Relaxed structures from a DFT study of an adlayer of atomic C on Rh(100)

They can include metastable forms and reference structures, such as a clean host or a free molecule. Learned potentials proposed many of the starting structures, and made any amorphous part.

A slab (CRh80), relaxed in rev-vdW-DF2 with the first 48 atoms held:
81
Lattice="10.7803 0 0 0 10.7803 0 0 0 22.5" pbc="T T F"
Rh 0 0 6
Rh 2.695 0 6
Rh 5.39 0 6
Rh 8.085 0 6
Rh 0 2.695 6
Rh 2.695 2.695 6
Rh 5.39 2.695 6
Rh 8.085 2.695 6
Rh 0 5.39 6
Rh 2.695 5.39 6
Rh 5.39 5.39 6
Rh 8.085 5.39 6
Rh 0 8.085 6
Rh 2.695 8.085 6
Rh 5.39 8.085 6
Rh 8.085 8.085 6
Rh 1.347 1.347 7.906
Rh 4.043 1.347 7.906
Rh 6.738 1.347 7.906
Rh 9.433 1.347 7.906
Rh 1.347 4.043 7.906
Rh 4.043 4.043 7.906
Rh 6.738 4.043 7.906
Rh 9.433 4.043 7.906
Rh 1.347 6.738 7.906
Rh 4.043 6.738 7.906
Rh 6.738 6.738 7.906
Rh 9.433 6.738 7.906
Rh 1.347 9.433 7.906
Rh 4.043 9.433 7.906
Rh 6.738 9.433 7.906
Rh 9.433 9.433 7.906
Rh 0 0 9.811
Rh 2.695 0 9.811
Rh 5.39 0 9.811
Rh 8.085 0 9.811
Rh 0 2.695 9.811
Rh 2.695 2.695 9.811
Rh 5.39 2.695 9.811
Rh 8.085 2.695 9.811
Rh 0 5.39 9.811
Rh 2.695 5.39 9.811
Rh 5.39 5.39 9.811
Rh 8.085 5.39 9.811
Rh 0 8.085 9.811
Rh 2.695 8.085 9.811
Rh 5.39 8.085 9.811
Rh 8.085 8.085 9.811
Rh 1.348 1.347 11.731
Rh 4.043 1.347 11.728
Rh 6.737 1.347 11.731
Rh 9.433 1.347 11.73
Rh 1.344 4.046 11.725
Rh 4.043 4.042 11.731
Rh 6.741 4.046 11.725
Rh 9.433 4.021 11.727
Rh 1.369 6.738 11.727
Rh 4.043 6.738 11.73
Rh 6.716 6.738 11.727
Rh 9.433 6.738 11.703
Rh 1.344 9.43 11.725
Rh 4.043 9.433 11.731
Rh 6.741 9.43 11.725
Rh 9.433 9.455 11.727
Rh -0.001 0.01 13.554
Rh 2.695 -0.001 13.553
Rh 5.391 -0.001 13.553
Rh 8.086 0.01 13.554
Rh -0.001 2.685 13.554
Rh 2.695 2.696 13.553
Rh 5.391 2.696 13.553
Rh 8.086 2.685 13.554
Rh 2.705 5.391 13.554
Rh 5.38 5.391 13.554
Rh 2.705 8.085 13.554
Rh 5.38 8.085 13.554
Rh 0.057 5.334 13.654
Rh 8.029 5.334 13.654
Rh 0.057 8.142 13.654
Rh 8.029 8.142 13.654
C 9.433 6.738 13.813

A slab (C4Rh80), relaxed in rev-vdW-DF2 with the first 48 atoms held:
84
Lattice="10.7803 0 0 0 10.7803 0 0 0 22.5" pbc="T T F"
Rh 0 0 6
Rh 2.695 0 6
Rh 5.39 0 6
Rh 8.085 0 6
Rh 0 2.695 6
Rh 2.695 2.695 6
Rh 5.39 2.695 6
Rh 8.085 2.695 6
Rh 0 5.39 6
Rh 2.695 5.39 6
Rh 5.39 5.39 6
Rh 8.085 5.39 6
Rh 0 8.085 6
Rh 2.695 8.085 6
Rh 5.39 8.085 6
Rh 8.085 8.085 6
Rh 1.347 1.347 7.906
Rh 4.043 1.347 7.906
Rh 6.738 1.347 7.906
Rh 9.433 1.347 7.906
Rh 1.347 4.043 7.906
Rh 4.043 4.043 7.906
Rh 6.738 4.043 7.906
Rh 9.433 4.043 7.906
Rh 1.347 6.738 7.906
Rh 4.043 6.738 7.906
Rh 6.738 6.738 7.906
Rh 9.433 6.738 7.906
Rh 1.347 9.433 7.906
Rh 4.043 9.433 7.906
Rh 6.738 9.433 7.906
Rh 9.433 9.433 7.906
Rh 0 0 9.811
Rh 2.695 0 9.811
Rh 5.39 0 9.811
Rh 8.085 0 9.811
Rh 0 2.695 9.811
Rh 2.695 2.695 9.811
Rh 5.39 2.695 9.811
Rh 8.085 2.695 9.811
Rh 0 5.39 9.811
Rh 2.695 5.39 9.811
Rh 5.39 5.39 9.811
Rh 8.085 5.39 9.811
Rh 0 8.085 9.811
Rh 2.695 8.085 9.811
Rh 5.39 8.085 9.811
Rh 8.085 8.085 9.811
Rh 1.347 1.347 11.709
Rh 4.043 1.348 11.695
Rh 6.738 1.347 11.709
Rh 9.433 1.347 11.694
Rh 1.348 4.043 11.709
Rh 4.043 4.043 11.709
Rh 6.738 4.043 11.709
Rh 9.433 4.042 11.709
Rh 1.348 6.738 11.709
Rh 4.043 6.738 11.694
Rh 6.737 6.738 11.709
Rh 9.433 6.738 11.696
Rh 1.348 9.433 11.709
Rh 4.043 9.433 11.709
Rh 6.738 9.433 11.709
Rh 9.433 9.433 11.709
Rh 0.039 2.733 13.63
Rh 2.656 2.734 13.63
Rh 5.429 2.734 13.63
Rh 8.046 2.734 13.63
Rh 0.04 5.35 13.631
Rh 2.656 5.351 13.63
Rh 5.429 5.351 13.63
Rh 8.046 5.351 13.631
Rh 0.04 8.125 13.63
Rh 2.656 8.124 13.63
Rh 5.429 8.124 13.63
Rh 8.046 8.125 13.631
Rh 0.039 10.741 13.63
Rh 2.656 10.742 13.63
Rh 5.429 10.741 13.63
Rh 8.046 10.742 13.63
C 4.043 1.348 13.91
C 9.433 1.347 13.911
C 4.043 6.738 13.911
C 9.433 6.737 13.905

A slab (C4Rh80), relaxed in rev-vdW-DF2 with the first 48 atoms held:
84
Lattice="10.7803 0 0 0 10.7803 0 0 0 22.5" pbc="T T F"
Rh 0 0 6
Rh 2.695 0 6
Rh 5.39 0 6
Rh 8.085 0 6
Rh 0 2.695 6
Rh 2.695 2.695 6
Rh 5.39 2.695 6
Rh 8.085 2.695 6
Rh 0 5.39 6
Rh 2.695 5.39 6
Rh 5.39 5.39 6
Rh 8.085 5.39 6
Rh 0 8.085 6
Rh 2.695 8.085 6
Rh 5.39 8.085 6
Rh 8.085 8.085 6
Rh 1.347 1.347 7.906
Rh 4.043 1.347 7.906
Rh 6.738 1.347 7.906
Rh 9.433 1.347 7.906
Rh 1.347 4.043 7.906
Rh 4.043 4.043 7.906
Rh 6.738 4.043 7.906
Rh 9.433 4.043 7.906
Rh 1.347 6.738 7.906
Rh 4.043 6.738 7.906
Rh 6.738 6.738 7.906
Rh 9.433 6.738 7.906
Rh 1.347 9.433 7.906
Rh 4.043 9.433 7.906
Rh 6.738 9.433 7.906
Rh 9.433 9.433 7.906
Rh 0 0 9.811
Rh 2.695 0 9.811
Rh 5.39 0 9.811
Rh 8.085 0 9.811
Rh 0 2.695 9.811
Rh 2.695 2.695 9.811
Rh 5.39 2.695 9.811
Rh 8.085 2.695 9.811
Rh 0 5.39 9.811
Rh 2.695 5.39 9.811
Rh 5.39 5.39 9.811
Rh 8.085 5.39 9.811
Rh 0 8.085 9.811
Rh 2.695 8.085 9.811
Rh 5.39 8.085 9.811
Rh 8.085 8.085 9.811
Rh 6.752 1.32 11.709
Rh 1.356 1.356 11.709
Rh 4.07 1.362 11.709
Rh 9.417 1.363 11.697
Rh 4.027 4.026 11.697
Rh 6.746 4.035 11.709
Rh 9.46 4.028 11.709
Rh 1.362 4.07 11.709
Rh 4.035 6.746 11.709
Rh 9.418 6.71 11.709
Rh 1.32 6.752 11.709
Rh 6.753 6.753 11.697
Rh 1.363 9.416 11.697
Rh 6.71 9.418 11.709
Rh 9.425 9.425 11.708
Rh 4.028 9.46 11.709
Rh 5.39 0 13.532
Rh -0.001 5.39 13.532
Rh 8.016 0.008 13.646
Rh 5.381 2.624 13.646
Rh 10.77 2.765 13.646
Rh 2.624 5.381 13.646
Rh 8.155 5.399 13.646
Rh 0.009 8.015 13.646
Rh 5.399 8.155 13.646
Rh 2.765 10.771 13.646
Rh -0.001 -0.001 13.662
Rh 8.188 2.592 13.682
Rh 2.799 2.799 13.682
Rh 5.39 5.39 13.663
Rh 7.983 7.983 13.681
Rh 2.592 8.187 13.681
C 1.431 1.431 13.872
C 6.821 3.959 13.875
C 3.959 6.82 13.875
C 9.349 9.349 13.88

A slab (C4Rh80), relaxed in rev-vdW-DF2 with the first 48 atoms held:
84
Lattice="10.7803 0 0 0 10.7803 0 0 0 22.5" pbc="T T F"
Rh 0 0 6
Rh 2.695 0 6
Rh 5.39 0 6
Rh 8.085 0 6
Rh 0 2.695 6
Rh 2.695 2.695 6
Rh 5.39 2.695 6
Rh 8.085 2.695 6
Rh 0 5.39 6
Rh 2.695 5.39 6
Rh 5.39 5.39 6
Rh 8.085 5.39 6
Rh 0 8.085 6
Rh 2.695 8.085 6
Rh 5.39 8.085 6
Rh 8.085 8.085 6
Rh 1.347 1.347 7.906
Rh 4.043 1.347 7.906
Rh 6.738 1.347 7.906
Rh 9.433 1.347 7.906
Rh 1.347 4.043 7.906
Rh 4.043 4.043 7.906
Rh 6.738 4.043 7.906
Rh 9.433 4.043 7.906
Rh 1.347 6.738 7.906
Rh 4.043 6.738 7.906
Rh 6.738 6.738 7.906
Rh 9.433 6.738 7.906
Rh 1.347 9.433 7.906
Rh 4.043 9.433 7.906
Rh 6.738 9.433 7.906
Rh 9.433 9.433 7.906
Rh 0 0 9.811
Rh 2.695 0 9.811
Rh 5.39 0 9.811
Rh 8.085 0 9.811
Rh 0 2.695 9.811
Rh 2.695 2.695 9.811
Rh 5.39 2.695 9.811
Rh 8.085 2.695 9.811
Rh 0 5.39 9.811
Rh 2.695 5.39 9.811
Rh 5.39 5.39 9.811
Rh 8.085 5.39 9.811
Rh 0 8.085 9.811
Rh 2.695 8.085 9.811
Rh 5.39 8.085 9.811
Rh 8.085 8.085 9.811
Rh 1.347 1.347 11.697
Rh 4.07 1.347 11.709
Rh 6.737 1.348 11.71
Rh 9.405 1.348 11.708
Rh 1.347 4.043 11.71
Rh 4.015 4.043 11.708
Rh 6.737 4.043 11.697
Rh 9.46 4.042 11.709
Rh 1.347 6.738 11.697
Rh 4.07 6.737 11.709
Rh 6.737 6.738 11.71
Rh 9.405 6.738 11.708
Rh 1.347 9.433 11.71
Rh 4.015 9.433 11.708
Rh 6.738 9.433 11.697
Rh 9.46 9.433 11.709
Rh 5.342 0.04 13.636
Rh 8.133 0.039 13.638
Rh 2.743 2.734 13.638
Rh 5.34 2.657 13.637
Rh 8.132 2.654 13.638
Rh 10.732 2.735 13.637
Rh 2.743 5.349 13.638
Rh 5.342 5.43 13.637
Rh 8.133 5.429 13.638
Rh 10.731 5.353 13.637
Rh 5.341 8.048 13.637
Rh 8.133 8.044 13.638
Rh 2.744 8.124 13.638
Rh 10.733 8.125 13.636
Rh 2.742 10.739 13.638
Rh 10.731 10.742 13.637
C 1.348 1.347 13.867
C 6.738 4.043 13.867
C 1.349 6.738 13.867
C 6.739 9.433 13.867

A slab (C4Rh80), relaxed in rev-vdW-DF2 with the first 48 atoms held:
84
Lattice="10.7803 0 0 0 10.7803 0 0 0 22.5" pbc="T T F"
Rh 0 0 6
Rh 2.695 0 6
Rh 5.39 0 6
Rh 8.085 0 6
Rh 0 2.695 6
Rh 2.695 2.695 6
Rh 5.39 2.695 6
Rh 8.085 2.695 6
Rh 0 5.39 6
Rh 2.695 5.39 6
Rh 5.39 5.39 6
Rh 8.085 5.39 6
Rh 0 8.085 6
Rh 2.695 8.085 6
Rh 5.39 8.085 6
Rh 8.085 8.085 6
Rh 1.347 1.347 7.906
Rh 4.043 1.347 7.906
Rh 6.738 1.347 7.906
Rh 9.433 1.347 7.906
Rh 1.347 4.043 7.906
Rh 4.043 4.043 7.906
Rh 6.738 4.043 7.906
Rh 9.433 4.043 7.906
Rh 1.347 6.738 7.906
Rh 4.043 6.738 7.906
Rh 6.738 6.738 7.906
Rh 9.433 6.738 7.906
Rh 1.347 9.433 7.906
Rh 4.043 9.433 7.906
Rh 6.738 9.433 7.906
Rh 9.433 9.433 7.906
Rh 0 0 9.811
Rh 2.695 0 9.811
Rh 5.39 0 9.811
Rh 8.085 0 9.811
Rh 0 2.695 9.811
Rh 2.695 2.695 9.811
Rh 5.39 2.695 9.811
Rh 8.085 2.695 9.811
Rh 0 5.39 9.811
Rh 2.695 5.39 9.811
Rh 5.39 5.39 9.811
Rh 8.085 5.39 9.811
Rh 0 8.085 9.811
Rh 2.695 8.085 9.811
Rh 5.39 8.085 9.811
Rh 8.085 8.085 9.811
Rh 4.047 1.325 11.707
Rh 9.434 1.344 11.707
Rh 1.371 1.352 11.71
Rh 6.713 1.368 11.702
Rh 1.331 4.043 11.703
Rh 4.05 4.043 11.698
Rh 6.77 4.043 11.706
Rh 9.442 4.043 11.706
Rh 1.371 6.733 11.71
Rh 6.713 6.717 11.702
Rh 9.434 6.741 11.707
Rh 4.047 6.76 11.707
Rh 1.33 9.433 11.712
Rh 4.018 9.433 11.712
Rh 6.729 9.433 11.715
Rh 9.445 9.433 11.698
Rh 2.681 8.101 13.537
Rh 2.681 10.765 13.537
Rh 2.667 2.633 13.644
Rh 5.459 2.65 13.649
Rh 8.063 2.736 13.633
Rh 8.063 5.349 13.633
Rh 5.459 5.436 13.649
Rh 2.667 5.452 13.644
Rh 0.045 8.114 13.638
Rh 0.044 10.752 13.638
Rh 8.06 0.002 13.664
Rh 5.302 0.054 13.669
Rh 0.074 2.742 13.652
Rh 0.074 5.343 13.652
Rh 5.302 8.031 13.669
Rh 8.06 8.083 13.664
C 4.054 4.043 13.816
C 9.486 1.394 13.962
C 9.486 6.691 13.961
C 6.592 9.433 14.028

A slab (C6Rh80), relaxed in rev-vdW-DF2 with the first 48 atoms held:
86
Lattice="10.7803 0 0 0 10.7803 0 0 0 22.5" pbc="T T F"
Rh 0 0 6
Rh 2.695 0 6
Rh 5.39 0 6
Rh 8.085 0 6
Rh 0 2.695 6
Rh 2.695 2.695 6
Rh 5.39 2.695 6
Rh 8.085 2.695 6
Rh 0 5.39 6
Rh 2.695 5.39 6
Rh 5.39 5.39 6
Rh 8.085 5.39 6
Rh 0 8.085 6
Rh 2.695 8.085 6
Rh 5.39 8.085 6
Rh 8.085 8.085 6
Rh 1.347 1.347 7.906
Rh 4.043 1.347 7.906
Rh 6.738 1.347 7.906
Rh 9.433 1.347 7.906
Rh 1.347 4.043 7.906
Rh 4.043 4.043 7.906
Rh 6.738 4.043 7.906
Rh 9.433 4.043 7.906
Rh 1.347 6.738 7.906
Rh 4.043 6.738 7.906
Rh 6.738 6.738 7.906
Rh 9.433 6.738 7.906
Rh 1.347 9.433 7.906
Rh 4.043 9.433 7.906
Rh 6.738 9.433 7.906
Rh 9.433 9.433 7.906
Rh 0 0 9.811
Rh 2.695 0 9.811
Rh 5.39 0 9.811
Rh 8.085 0 9.811
Rh 0 2.695 9.811
Rh 2.695 2.695 9.811
Rh 5.39 2.695 9.811
Rh 8.085 2.695 9.811
Rh 0 5.39 9.811
Rh 2.695 5.39 9.811
Rh 5.39 5.39 9.811
Rh 8.085 5.39 9.811
Rh 0 8.085 9.811
Rh 2.695 8.085 9.811
Rh 5.39 8.085 9.811
Rh 8.085 8.085 9.811
Rh 1.348 1.347 11.704
Rh 4.05 1.347 11.71
Rh 6.738 1.347 11.686
Rh 9.425 1.348 11.71
Rh 1.347 4.043 11.704
Rh 4.023 4.043 11.696
Rh 6.738 4.043 11.703
Rh 9.452 4.043 11.696
Rh 1.347 6.738 11.705
Rh 4.05 6.738 11.71
Rh 6.738 6.738 11.687
Rh 9.425 6.738 11.709
Rh 1.347 9.433 11.704
Rh 4.023 9.433 11.696
Rh 6.738 9.433 11.703
Rh 9.452 9.432 11.696
Rh 0.037 2.731 13.633
Rh 2.659 2.73 13.633
Rh 0.036 5.356 13.632
Rh 2.658 5.355 13.632
Rh 0.036 8.12 13.632
Rh 2.658 8.12 13.633
Rh 0.037 10.744 13.633
Rh 2.659 10.745 13.632
Rh 5.396 2.707 13.679
Rh 8.08 2.707 13.678
Rh 5.395 5.379 13.679
Rh 8.08 5.379 13.679
Rh 5.395 8.096 13.679
Rh 8.08 8.096 13.679
Rh 5.395 10.769 13.678
Rh 8.08 10.769 13.678
C 3.961 1.347 14.087
C 9.515 1.348 14.084
C 3.961 6.738 14.089
C 9.514 6.738 14.092
C 6.737 4.043 14.311
C 6.738 9.432 14.311

A slab (C6Rh80), relaxed in rev-vdW-DF2 with the first 48 atoms held:
86
Lattice="10.7803 0 0 0 10.7803 0 0 0 22.5" pbc="T T F"
Rh 0 0 6
Rh 2.695 0 6
Rh 5.39 0 6
Rh 8.085 0 6
Rh 0 2.695 6
Rh 2.695 2.695 6
Rh 5.39 2.695 6
Rh 8.085 2.695 6
Rh 0 5.39 6
Rh 2.695 5.39 6
Rh 5.39 5.39 6
Rh 8.085 5.39 6
Rh 0 8.085 6
Rh 2.695 8.085 6
Rh 5.39 8.085 6
Rh 8.085 8.085 6
Rh 1.347 1.347 7.906
Rh 4.043 1.347 7.906
Rh 6.738 1.347 7.906
Rh 9.433 1.347 7.906
Rh 1.347 4.043 7.906
Rh 4.043 4.043 7.906
Rh 6.738 4.043 7.906
Rh 9.433 4.043 7.906
Rh 1.347 6.738 7.906
Rh 4.043 6.738 7.906
Rh 6.738 6.738 7.906
Rh 9.433 6.738 7.906
Rh 1.347 9.433 7.906
Rh 4.043 9.433 7.906
Rh 6.738 9.433 7.906
Rh 9.433 9.433 7.906
Rh 0 0 9.811
Rh 2.695 0 9.811
Rh 5.39 0 9.811
Rh 8.085 0 9.811
Rh 0 2.695 9.811
Rh 2.695 2.695 9.811
Rh 5.39 2.695 9.811
Rh 8.085 2.695 9.811
Rh 0 5.39 9.811
Rh 2.695 5.39 9.811
Rh 5.39 5.39 9.811
Rh 8.085 5.39 9.811
Rh 0 8.085 9.811
Rh 2.695 8.085 9.811
Rh 5.39 8.085 9.811
Rh 8.085 8.085 9.811
Rh 4.044 1.348 11.702
Rh 9.429 1.344 11.716
Rh 1.351 1.363 11.696
Rh 6.73 1.355 11.685
Rh 1.344 4.039 11.712
Rh 6.737 4.042 11.701
Rh 9.448 4.046 11.696
Rh 4.022 4.064 11.709
Rh 1.369 6.717 11.709
Rh 4.047 6.742 11.712
Rh 6.722 6.735 11.697
Rh 9.434 6.739 11.702
Rh 1.347 9.432 11.701
Rh 4.04 9.417 11.697
Rh 6.741 9.436 11.714
Rh 9.44 9.425 11.685
Rh 2.695 5.39 13.546
Rh 0.022 2.717 13.63
Rh 2.67 2.727 13.64
Rh 0.032 5.365 13.64
Rh 5.359 5.415 13.64
Rh 2.72 8.054 13.641
Rh 5.369 8.064 13.63
Rh 2.695 -0.001 13.682
Rh 5.366 0.024 13.677
Rh 5.376 2.71 13.687
Rh 8.059 2.72 13.676
Rh 8.084 5.39 13.682
Rh 0.015 8.071 13.687
Rh 8.11 8.061 13.677
Rh 0.025 10.754 13.676
Rh 8.084 10.779 13.663
C 9.469 1.383 14.135
C 6.701 9.396 14.149
C 3.983 1.405 14.24
C 6.679 4.103 14.244
C 9.49 6.678 14.24
C 1.408 9.374 14.244

A slab (C6Rh80), relaxed in rev-vdW-DF2 with the first 48 atoms held:
86
Lattice="10.7803 0 0 0 10.7803 0 0 0 22.5" pbc="T T F"
Rh 0 0 6
Rh 2.695 0 6
Rh 5.39 0 6
Rh 8.085 0 6
Rh 0 2.695 6
Rh 2.695 2.695 6
Rh 5.39 2.695 6
Rh 8.085 2.695 6
Rh 0 5.39 6
Rh 2.695 5.39 6
Rh 5.39 5.39 6
Rh 8.085 5.39 6
Rh 0 8.085 6
Rh 2.695 8.085 6
Rh 5.39 8.085 6
Rh 8.085 8.085 6
Rh 1.347 1.347 7.906
Rh 4.043 1.347 7.906
Rh 6.738 1.347 7.906
Rh 9.433 1.347 7.906
Rh 1.347 4.043 7.906
Rh 4.043 4.043 7.906
Rh 6.738 4.043 7.906
Rh 9.433 4.043 7.906
Rh 1.347 6.738 7.906
Rh 4.043 6.738 7.906
Rh 6.738 6.738 7.906
Rh 9.433 6.738 7.906
Rh 1.347 9.433 7.906
Rh 4.043 9.433 7.906
Rh 6.738 9.433 7.906
Rh 9.433 9.433 7.906
Rh 0 0 9.811
Rh 2.695 0 9.811
Rh 5.39 0 9.811
Rh 8.085 0 9.811
Rh 0 2.695 9.811
Rh 2.695 2.695 9.811
Rh 5.39 2.695 9.811
Rh 8.085 2.695 9.811
Rh 0 5.39 9.811
Rh 2.695 5.39 9.811
Rh 5.39 5.39 9.811
Rh 8.085 5.39 9.811
Rh 0 8.085 9.811
Rh 2.695 8.085 9.811
Rh 5.39 8.085 9.811
Rh 8.085 8.085 9.811
Rh 1.347 1.338 11.701
Rh 4.024 1.341 11.71
Rh 9.451 1.341 11.71
Rh 6.738 1.379 11.691
Rh 1.348 4.038 11.715
Rh 4.063 4.024 11.692
Rh 9.412 4.024 11.692
Rh 6.738 4.082 11.708
Rh 1.348 6.725 11.687
Rh 4.038 6.74 11.694
Rh 6.738 6.733 11.688
Rh 9.438 6.74 11.694
Rh 1.347 9.416 11.718
Rh 6.738 9.416 11.696
Rh 4.056 9.455 11.701
Rh 9.42 9.455 11.701
Rh 2.735 0.017 13.636
Rh 10.741 0.018 13.636
Rh 5.413 5.405 13.64
Rh 8.062 5.405 13.64
Rh 5.361 0.023 13.742
Rh 8.115 0.023 13.742
Rh 2.744 2.623 13.651
Rh 10.731 2.623 13.65
Rh 5.314 2.819 13.673
Rh 8.161 2.819 13.673
Rh 2.712 5.365 13.674
Rh 10.763 5.366 13.674
Rh 2.719 8.05 13.672
Rh 10.757 8.05 13.672
Rh 5.386 8.09 13.677
Rh 8.089 8.09 13.677
C 6.738 1.51 13.757
C 1.348 3.923 14.029
C 1.347 9.48 14.041
C 6.738 9.438 14.178
C 4.079 6.685 14.269
C 9.396 6.685 14.268

A slab (C6Rh80), relaxed in rev-vdW-DF2 with the first 48 atoms held:
86
Lattice="10.7803 0 0 0 10.7803 0 0 0 22.5" pbc="T T F"
Rh 0 0 6
Rh 2.695 0 6
Rh 5.39 0 6
Rh 8.085 0 6
Rh 0 2.695 6
Rh 2.695 2.695 6
Rh 5.39 2.695 6
Rh 8.085 2.695 6
Rh 0 5.39 6
Rh 2.695 5.39 6
Rh 5.39 5.39 6
Rh 8.085 5.39 6
Rh 0 8.085 6
Rh 2.695 8.085 6
Rh 5.39 8.085 6
Rh 8.085 8.085 6
Rh 1.347 1.347 7.906
Rh 4.043 1.347 7.906
Rh 6.738 1.347 7.906
Rh 9.433 1.347 7.906
Rh 1.347 4.043 7.906
Rh 4.043 4.043 7.906
Rh 6.738 4.043 7.906
Rh 9.433 4.043 7.906
Rh 1.347 6.738 7.906
Rh 4.043 6.738 7.906
Rh 6.738 6.738 7.906
Rh 9.433 6.738 7.906
Rh 1.347 9.433 7.906
Rh 4.043 9.433 7.906
Rh 6.738 9.433 7.906
Rh 9.433 9.433 7.906
Rh 0 0 9.811
Rh 2.695 0 9.811
Rh 5.39 0 9.811
Rh 8.085 0 9.811
Rh 0 2.695 9.811
Rh 2.695 2.695 9.811
Rh 5.39 2.695 9.811
Rh 8.085 2.695 9.811
Rh 0 5.39 9.811
Rh 2.695 5.39 9.811
Rh 5.39 5.39 9.811
Rh 8.085 5.39 9.811
Rh 0 8.085 9.811
Rh 2.695 8.085 9.811
Rh 5.39 8.085 9.811
Rh 8.085 8.085 9.811
Rh 1.347 1.332 11.7
Rh 4.042 1.348 11.7
Rh 9.433 1.348 11.7
Rh 6.738 1.363 11.7
Rh 1.347 4.043 11.699
Rh 4.058 4.042 11.701
Rh 6.738 4.043 11.723
Rh 9.416 4.043 11.7
Rh 4.043 6.738 11.701
Rh 6.737 6.722 11.7
Rh 9.433 6.737 11.7
Rh 1.347 6.753 11.7
Rh 1.347 9.433 11.723
Rh 4.027 9.433 11.7
Rh 6.737 9.433 11.698
Rh 9.447 9.433 11.701
Rh 5.402 2.705 13.625
Rh 8.075 2.707 13.623
Rh 5.401 5.377 13.624
Rh 8.073 5.381 13.624
Rh 0.012 8.096 13.625
Rh 2.685 8.097 13.623
Rh 0.01 10.768 13.624
Rh 2.683 10.771 13.624
Rh 0.021 2.716 13.688
Rh 2.674 2.717 13.686
Rh 0.019 5.368 13.686
Rh 2.672 5.37 13.687
Rh 5.412 8.106 13.688
Rh 8.063 8.108 13.686
Rh 5.41 10.758 13.687
Rh 8.062 10.76 13.688
C 4.043 1.349 14.134
C 9.433 1.346 14.136
C 4.043 6.737 14.132
C 9.433 6.739 14.132
C 1.346 4.042 14.371
C 6.737 9.433 14.374

A slab (C8Rh80), relaxed in rev-vdW-DF2 with the first 48 atoms held:
88
Lattice="10.7803 0 0 0 10.7803 0 0 0 22.5" pbc="T T F"
Rh 0 0 6
Rh 2.695 0 6
Rh 5.39 0 6
Rh 8.085 0 6
Rh 0 2.695 6
Rh 2.695 2.695 6
Rh 5.39 2.695 6
Rh 8.085 2.695 6
Rh 0 5.39 6
Rh 2.695 5.39 6
Rh 5.39 5.39 6
Rh 8.085 5.39 6
Rh 0 8.085 6
Rh 2.695 8.085 6
Rh 5.39 8.085 6
Rh 8.085 8.085 6
Rh 1.347 1.347 7.906
Rh 4.043 1.347 7.906
Rh 6.738 1.347 7.906
Rh 9.433 1.347 7.906
Rh 1.347 4.043 7.906
Rh 4.043 4.043 7.906
Rh 6.738 4.043 7.906
Rh 9.433 4.043 7.906
Rh 1.347 6.738 7.906
Rh 4.043 6.738 7.906
Rh 6.738 6.738 7.906
Rh 9.433 6.738 7.906
Rh 1.347 9.433 7.906
Rh 4.043 9.433 7.906
Rh 6.738 9.433 7.906
Rh 9.433 9.433 7.906
Rh 0 0 9.811
Rh 2.695 0 9.811
Rh 5.39 0 9.811
Rh 8.085 0 9.811
Rh 0 2.695 9.811
Rh 2.695 2.695 9.811
Rh 5.39 2.695 9.811
Rh 8.085 2.695 9.811
Rh 0 5.39 9.811
Rh 2.695 5.39 9.811
Rh 5.39 5.39 9.811
Rh 8.085 5.39 9.811
Rh 0 8.085 9.811
Rh 2.695 8.085 9.811
Rh 5.39 8.085 9.811
Rh 8.085 8.085 9.811
Rh 1.347 1.347 11.688
Rh 4.043 1.347 11.713
Rh 6.737 1.347 11.688
Rh 9.432 1.347 11.713
Rh 1.347 4.043 11.715
Rh 4.042 4.043 11.688
Rh 6.737 4.043 11.714
Rh 9.431 4.042 11.687
Rh 1.347 6.738 11.687
Rh 4.042 6.738 11.713
Rh 6.737 6.738 11.688
Rh 9.432 6.738 11.714
Rh 1.347 9.433 11.714
Rh 4.042 9.433 11.688
Rh 6.737 9.433 11.713
Rh 9.432 9.433 11.688
Rh -0.001 0 13.681
Rh 2.695 0.001 13.683
Rh 5.39 0 13.681
Rh 8.085 0 13.683
Rh -0.001 2.695 13.682
Rh 2.695 2.694 13.68
Rh 5.39 2.695 13.683
Rh 8.085 2.694 13.681
Rh 2.695 5.391 13.682
Rh 5.389 5.39 13.681
Rh 8.084 5.39 13.682
Rh 10.779 5.39 13.68
Rh -0.001 8.086 13.683
Rh 2.694 8.085 13.681
Rh 5.39 8.086 13.683
Rh 8.084 8.085 13.68
C 4.042 1.347 14.268
C 9.431 1.347 14.267
C 1.346 4.042 14.262
C 6.736 4.043 14.265
C 4.042 6.738 14.267
C 9.431 6.738 14.265
C 1.347 9.433 14.266
C 6.736 9.433 14.267
